Calculated properties

Formula  Space group  Case  Theory  Remark  Hirshfeld magnetic moment of N at the dislocation core [Bohr magnetons]
Fe  No. 229  nitrogen interstitial at a screw dislocation with Burgers vector b = 1/2⟨111⟩, Burgers vector 1/2⟨111⟩, line along ⟨111⟩, one defect per 7.4 Å of line  RPBE  functionals differ widely in iron  0.05